Computed values

| Compound | Space group | Case | Functional | Remark | Result |
|---|---|---|---|---|---|
| Y3Sc2InN6 | C2/m, No. 12 | +3.6% strain along the [010] axis, no transverse cell relaxation | DFT-PBEsol | - | computed smallest direct gap 0.621 eV |
| PtGaF6 | C2/m, No. 12 | - | DFT (LDA) | doubtful: the average over energy may be far from the value at the Fermi level itself, and can even change the other way | DOS within ~0.2 eV of E_F 0.683 states/eV per atom |
| Zr2Ti2SnSb | I4mm, No. 107 | - | PET-OMAD-S (machine-learned potential) | - | lowest Γ-point phonon frequency excluding acoustic modes (imaginary reported as negative) 83.87 1/cm |
| SrLa2Hg3 | P4/mmm, No. 123 | - | DFT-r2SCAN | - | lattice constant a 3.924 Å; c 11.80 Å; calculated density 8.843 g/cm^3; average nearest-neighbor distance 3.373 Å; shortest La nearest-neighbour distance 3.345 Å; d_max from La to its first coordination shell 3.374 Å |
| POFCl2 | P2_1/c, No. 14 | at a pressure of 4 GPa | r²SCAN+D3(BJ) | - | lowest Γ-point phonon frequency excluding acoustic modes (imaginary reported as negative) 53.75 1/cm |
| MgV2F6 | C2/m, No. 12 | - | rVV10 | not the ground state; doubtful | hole effective mass (harmonic mean over directions) 5.683 mₑ |
| MgCu4P2 | P4_2/mnm, No. 136 | - | PET-OMAD-S (machine-learned potential) | - | lowest Γ-point phonon frequency excluding acoustic modes (imaginary reported as negative) 73.15 1/cm |
| NiYSe | Amm2, No. 38 | - | DFT-r2SCAN | - | calculated density 6.943 g/cm^3; average nearest-neighbor distance 2.545 Å; lattice constant a 3.930 Å; cell parameter along the b axis 3.989 Å; c 6.913 Å; mean distance d_avg of the 4 nearest atoms from the Y site 3.027 Å |
| BaSr2CaSe2S2 | P2/m | - | SG4 | - | average high-frequency dielectric constant 5.252; polarization-averaged long-wavelength refractive index 2.292 |
| Mg4ZnO5 | I4/mmm, No. 139 | -1.2% (001) biaxial strain | PET-OMat-S+D3(BJ) (machine-learned potential) | - | atomic volume 9.3 Å³ per atom |
| In2Si2S3O3 | P1, No. 1 | - | B3PW91 | - | computed energy gap 3.07 eV |
| Nb4Rh4Sn3Sb | P-43m, No. 215 | -1% (111) biaxial strain | DFT-HSE06 | - | DOS within ~0.4 eV of E_F 0.705 states/eV per atom; E_strained − E_unstrained 3.397 meV per atom; mean in-plane stress (negative in compression) -2.854 GPa |